With MACE-MPA-0 (machine-learned potential), we obtain for Cs$_2$NaCoC$_6$N$_6$ in Fm$\bar{3}$m (+2.4% biaxial strain in the (001) plane) a volume of 21.7 Å³/atom.

With r2SCAN meta-GGA, we obtain for Hf4Ru5In in P4/mmm a volume of 16.8 Å³/atom.

With DFT (PBEsol), we obtain for In$_4$Al$_3$P$_5$As$_2$ in R3m (+3% uniaxial strain along [11-20]) a volume of 24.2 Å³/atom.

With rVV10, we obtain for TiTaSTe3 in P3m1 a volume of 26.0 Å³/atom.